Computed values

* Rb2AgCdF6 in I4/mmm: r²SCAN Vzz(Cd) -8.06 ×10²¹ V/m², EFG asymmetry parameter η at the Cd site 0.00
* RbBaUI6 in P-31c: r2SCAN+U energy separation between the spin-up and spin-down valence band maxima 1.54 eV, spin splitting between the conduction band edges 0.46 eV
* AgBi2RhO6 in R3: r²SCAN stiffness coefficient c11 180 GPa, stiffness coefficient c12 110 GPa, stiffness coefficient c13 93.1 GPa, stiffness coefficient c33 114 GPa, stiffness coefficient c44 31.8 GPa, stiffness coefficient c14 -1.9 GPa
* Hf3Ru in Immm: r²SCAN ΔHf -0.37 eV atom⁻¹
* MgCoP in Pnma: r²SCAN electronic density of states at the Fermi level N(EF) 0.42 per eV per atom
* Sr2CoPtO6 in P-1: r2SCAN+U mean atomic volume 12.1 Å3/atom
* CsSbSe2 in P2_1/c: r2SCAN+rVV10 shifted to the HSE06 gap computed optical absorption onset relative to Eg 0.30 eV, E_onset (direct absorption, α = 10/μm) 2.60 eV, coefficient of direct absorption for 589 nm light 0.00 per μm, ideal PCE at 0.5 μm absorber thickness (direct transitions only) 15.2 %
* SrMgPt in Pnma: r²SCAN mean atomic volume 24.0 Å3/atom
* AcGaRuO6 in P-31c: r²SCAN electron effective mass m* 4.20 mₑ
* Gd4Te3Se4 in C2/m: r2SCAN+rVV10 electron effective mass mn* (density of states) 1.9 mₑ, effective conduction band density of states (300 K) 6.6e+19 cm^-3, gap to the next-higher conduction band in the same spin channel 0.25 eV, mh 0.84 mₑ, hole DOS mass mdh 1.6 mₑ, valence-band effective DOS at 300 K 5.2e+19 cm^-3
* La2Ir5Cu5 in Pmmm: r²SCAN Cu–Cu nearest-neighbor distance 2.53 Å, shortest Ir–Cu bond length 2.54 Å, shortest La–Cu bond length 3.00 Å
* YAgAu2Al2 in P-3m1: r²SCAN electronic density of states at the Fermi level N(EF) 0.40 per eV per atom
* V2AuAl in P4/mmm: r²SCAN reflectivity (450 nm) 51 %, reflectivity (550 nm) 52 %, reflectivity (633 nm) 47 %, reflectivity (650 nm) 47 %
* LaGeTeO6 in P312: r²SCAN stiffness coefficient c11 236 GPa, stiffness coefficient c12 146 GPa, stiffness coefficient c13 93.7 GPa, stiffness coefficient c33 173 GPa, stiffness coefficient c44 56.0 GPa, stiffness coefficient c15 -18.1 GPa
* K2CoCr4O14·2H2O in P-1: r2SCAN+U net magnetic moment μ 0.11 Bohr magnetons per atom
* La2ZnGa3 in Fmmm: r²SCAN mean atomic volume 23.9 Å3/atom
* ZrNi6Ga in P4/mmm: r²SCAN G 84.0 GPa, Young's modulus 220 GPa, Poisson ratio (ν) 0.31, density ρ 8.93 g/cm^3, bulk modulus of elasticity 195 GPa, A^U 0.85
* Y6C2OS3 in C2/m: r²SCAN CIELAB lightness L* 55, a* value -7, b* (CIELAB color) -3, CIELAB chroma C* 8
* Ca4PdAgAu2 in R-3m: r²SCAN shortest Ca–Pd bond length 3.03 Å, shortest Ca–Au bond length 3.08 Å, shortest Ca–Ag bond length 3.15 Å
* Y8CuSe4S3 in R-3m: r²SCAN computed electronic band gap 0.00 eV
* FrHPo in Amm2: r2SCAN+rVV10 Vzz(H) 3.00 ×10²¹ V/m², EFG asymmetry parameter η at the H site 0.01, absolute value of the nuclear quadrupole coupling constant of hydrogen 0.207 MHz, highest H NQR frequency 0.156 MHz, Vzz(Po) 176 ×10²¹ V/m², EFG asymmetry parameter η at the Po site 0.02
* Ce3AmV4O16 in P-4m2: r2SCAN+U ΔHf -3.14 eV atom⁻¹
* CoV3(PO4)4 in P1: r2SCAN+U stiffness coefficient c24 -0.9 GPa, stiffness coefficient c25 0.8 GPa, stiffness coefficient c26 0.7 GPa, stiffness coefficient c34 2.1 GPa, stiffness coefficient c35 -4.5 GPa, stiffness coefficient c36 1.7 GPa
* C3H9Br2N in P2_1/c: r2SCAN+rVV10 ΔHf -0.27 eV atom⁻¹